Compound	Space group	System	Method	Remark	Isotropic ⁴³Ca hyperfine coupling a [MHz]	Axial ⁴³Ca hyperfine coupling b (A∥ = a + 2b) [MHz]
monoclinic hafnium(IV) oxide	-	Ca-F pair (CaHf–FO), charge 0, spin 1/2, on the O site with 3 Hf at a mean 2.08 Å, about C1 symmetry, nucleus: Ca with 1 F at 2.23 Å and 6 O at 2.25 to 2.38 Å, part of the defect, 2.35 Å from the atom with the most spin	HSE	this charge is never the stable one; the isotropic part lacks core polarization	-10.7	-2.56
bixbyite yttrium sesquioxide	-	Ca-Hf pair (CaY–HfY), charge -1, spin 1/2, on the Y site with 6 O at a mean 2.28 Å and the Y site with 6 O at a mean 2.28 Å, about C1 symmetry, nucleus: Ca with 6 O at 2.35 to 2.46 Å, part of the defect, 5.4 Å from the atom with the most spin	r2SCAN on HSE06 geometries	the isotropic part lacks core polarization	-0.65	-0.02
wurtzite GaN	P63mc	Ca on Ga's site next to Fe on Ga's site, charge -1, spin 5/2, about Cs symmetry, nucleus: Ca with 4 N at 2.22 to 2.24 Å, part of the defect, 3.17 Å from the atom with the most spin	DD-PBE0 on HSE06 geometries	the isotropic part lacks core polarization	-0.65	-0.18
beta-gallium sesquioxide	-	Ca-Cl pair (CaGa–ClO), charge +1, spin 1/2, on the O site with 3 Ga at a mean 1.91 Å and the Ga site with 6 O at a mean 2.00 Å, about C1 symmetry, nucleus: Ca with 5 O at 2.11 to 2.36 Å and 1 Cl at 2.55 Å, part of the defect, 2.36 Å from the atom with the most spin	PBEsol on HSE06 geometries	the isotropic part lacks core polarization	1.92	-0.13
aluminium nitride	-	Ca-Zr pair (CaAl–ZrAl), charge +1, spin 1/2, about C1 symmetry, nucleus: Ca with 5 N at 2.16 to 2.76 Å, part of the defect, 2.19 Å from the atom with the most spin	PBEsol on HSE06 geometries	the isotropic part lacks core polarization	2.92	-9.34
corundum (aluminum(III) oxide)	-	Ca-Hf pair (CaAl–HfAl), charge -1, spin 1/2, about C3 symmetry, nucleus: Ca with 6 O at 2.09 to 2.29 Å, part of the defect, 2.83 Å from the atom with the most spin	PBEsol on HSE06 geometries	the isotropic part lacks core polarization	-7.50	-0.70